[r²SCAN] Sn2PtSrGe [I4mm]: platinum 5d occupation number per atom = 9.1, occupied Pt 5d band center relative to the Fermi level = -3.93 eV, tin 5s occupation number per atom = 1.5, occupied Sn 5s band center relative to the Fermi level = -7.35 eV, tin 5p occupation number per atom = 2.7, occupied Sn 5p band center relative to the Fermi level = -3.50 eV
[r²SCAN] Ga2Ba5Ge7 [C2/m]: barium 5p occupation number per atom = 6.0, occupied Ba 5p band center relative to the Fermi level = -13.98 eV, gallium 4s occupation number per atom = 1.2, occupied Ga 4s band center relative to the Fermi level = -6.73 eV, gallium 4p occupation number per atom = 2.3, occupied Ga 4p band center relative to the Fermi level = -3.62 eV